DFT (r2SCAN) gives Ta2Ni5 (C2/c) a density of states within about 0.4 eV of the Fermi energy of 0.805 states/eV per atom. hybrid DFT (HSE06) predicts that neutral V_{Mn} (site 1 of 2) in Mn4GeS8 (R-3m) (26 atoms/cell) has a density of states within about 0.4 eV of the Fermi energy of 0.172 states/eV per atom, an electron spin polarization in an energy window around EF of 61.17 %, a total spin magnetic moment of the cell of 21.39 Bohr magnetons and a largest local spin magnetic moment μ_spin of 4.305 Bohr magnetons.